Computed values

Formula; Space group; Case; Theory; Remark; E_f [eV per atom]; observed
RbLuF4; R-3m; -; r2SCAN; doubtful: it includes the strain energy of another functional's geometry; -3.9; -
tetragonal Cd₂InPO₂; I4/mmm; -; PBE; doubtful: it includes the strain energy of another functional's geometry; -0.5; -
FeMn2Ni; P4/mmm; -; SevenNet-l3i5 (machine-learned potential); "not the ground state; doubtful: it relaxed to a cell whose proportions differ from the given one's by over 8%"; 0.1; -
cubic perovskite PbMoO₃; -; -; PBE; doubtful: it includes the strain energy of another functional's geometry; -1.5; -
monoclinic Li₂H₂PCl; Pm; -; PBE; -; -0.6; -
PbSn2Se3; P-3m1; -; PBE; -; -0.5; -
wurtzite InAs; -; -; revTPSS; doubtful: it includes the strain energy of another functional's geometry; -0.2; InAs (F-43m): formation enthalpy -58.6 kJ/mol (298 K)
orthorhombic ZrTa₇Si₈ (zirconium tantalum silicide); Amm2; -; PBEsol; -; -0.4; -
orthorhombic ordered Ge₀.₇Si₀.₃; Imm2; -; SevenNet-l3i5 (machine-learned potential); -; 0.0; -
wurtzite ZnS; -; initialized in the wurtzite phase; PBE; -; -0.8; ZnS (zincblende, F-43m): formation enthalpy -1.068 eV/atom (298.15 K)
CdHg4S5; R3m; -; PBEsol; -; -0.3; -
monoclinic ordered WS₀.₇₅Te₁.₂₅; Pm; -; vdW-DF-cx; doubtful: it includes the strain energy of another functional's geometry; -0.3; -
orthorhombic Mo₃ReSe₈ (molybdenum rhenium selenide); Pmm2; -; rev-vdW-DF2; -; -0.5; -
tetragonal ordered Ta₀.₇₅Nb₀.₂₅Ru; I4/mmm; -; MACE-MPA-0 (machine-learned potential); -; -0.3; -
tetragonal Ti₂FeRh₅B₂ (titanium iron rhodium boride); P4/mbm; -; PBE; -; -0.6; -
hexagonal Zr₂GeO₃; P6̄m2; -; PBE; doubtful: it includes the strain energy of another functional's geometry; -2.1; -
orthorhombic TaW₂MoS₈ (tantalum tungsten molybdenum sulfide); Pmm2; -; r²SCAN+D3(BJ); -; -1.1; -
tetragonal Ca₂MnCuO₆ (calcium manganese copper oxide); P4/mmm; -; PBE; doubtful: it includes the strain energy of another functional's geometry; -1.8; -
cubic KBiHf₂O₆ (potassium bismuth hafnium oxide); Fm3̄m; -; PBE; -; -2.5; -
monoclinic ordered Sn₀.₅Si₀.₅O₂; P2; -; SevenNet-l3i5 (machine-learned potential); -; -2.0; -
orthorhombic Ba₂BiTaO₆ (barium bismuth tantalum oxide); Pmm2; -; PBE; doubtful: it includes the strain energy of another functional's geometry; -2.5; -
orthorhombic Ba₂ZrTiSe₆ (barium zirconium titanium selenide); Pmm2; -; PBE; -; -1.5; -
monoclinic Ir₃AuAlB₇ (iridium gold aluminum boride); Pm; -; PBE; doubtful: it includes the strain energy of another functional's geometry; 0.1; -
tetragonal Na₄SrTe₂F₂; P4/mmm; -; r²SCAN+D3(BJ); doubtful: it includes the strain energy of another functional's geometry; -1.8; -